DFT results

crystal, space group, case, theory, result
tetragonal In8Al, I4/mmm, -, PET-MAD-S 1.6 (machine-learned potential), lowest optical phonon at the zone centre (negative if imaginary) 16.24 cm⁻¹
(001)-oriented triclinic Rh2Pd13 surface, P-1, 7.6 Å thick layer, HISS, calculated band gap 0.00 eV